Formula	Symmetry	Method	E_form [eV per atom]
VRu₃C	Pm-3m	r2SCAN meta-GGA	0.06